DFT results

orthorhombic Ce3O4Br [Cmcm] / r2SCAN+U / mean atomic volume 20.2 Å^3/atom
orthorhombic MnRb2SiSe4 [Fddd] / r2SCAN+rVV10 / mean atomic volume 31.1 Å^3/atom
HfOSCl6 [P21/c] / r2SCAN+rVV10 / mean atomic volume 25.2 Å^3/atom
tetragonal Cu3Pd4Si [I4/mmm] / r²SCAN / mean atomic volume 13.2 Å^3/atom
CaCu2Zn5 [Immm] / r²SCAN / mean atomic volume 16.4 Å^3/atom
Li3MnAmN3 [R-3] / r²SCAN / mean atomic volume 11.1 Å^3/atom
tetragonal AlCo6Ti [P4/mmm] / r²SCAN / mean atomic volume 11.5 Å^3/atom
rhombohedral RaSr2P2O8 [R-3m] / r²SCAN / mean atomic volume 13.7 Å^3/atom
trigonal Al2SrGe2 [P-3m1] / r²SCAN / mean atomic volume 23.1 Å^3/atom
orthorhombic Sn3InMg [Ama2] / r²SCAN / mean atomic volume 28.9 Å^3/atom
orthorhombic VAgRb2Te4 [Fddd] / r2SCAN+rVV10 / mean atomic volume 35.7 Å^3/atom
orthorhombic Cr2MoSi6 [C222] / r²SCAN / mean atomic volume 12.2 Å^3/atom
rhombohedral Cr2ScBiO6 [R3] / r2SCAN+U / mean atomic volume 11.3 Å^3/atom
orthorhombic Sn2CuAgS4 [Fmm2] / r²SCAN / mean atomic volume 22.8 Å^3/atom
monoclinic Ga2TeSeS [Cc] / r2SCAN+rVV10 / mean atomic volume 25.3 Å^3/atom
rhombohedral Sn2CuPd4Sr [R-3m] / r²SCAN / mean atomic volume 19.5 Å^3/atom
tetragonal Ga2AuPd2 [P4/mbm] / r²SCAN / mean atomic volume 15.4 Å^3/atom
orthorhombic Pu2CuCaO8 [Cmmm] / r²SCAN / mean atomic volume 13.1 Å^3/atom
orthorhombic Ga5Pd5Sr2 [Pmmm] / r²SCAN / mean atomic volume 18.6 Å^3/atom
orthorhombic GaIn4Sr [Cmcm] / r²SCAN / mean atomic volume 26.7 Å^3/atom
hexagonal Ni6Ge2B [P-62m] / r²SCAN / mean atomic volume 10.6 Å^3/atom
tetragonal GaRhRuV [P4mm] / r²SCAN / mean atomic volume 13.5 Å^3/atom
orthorhombic CuYRaSe3 [Cmcm] / r2SCAN+rVV10 / mean atomic volume 26.4 Å^3/atom
Fe5RhPt4 [Pmmm] / r²SCAN / mean atomic volume 13.8 Å^3/atom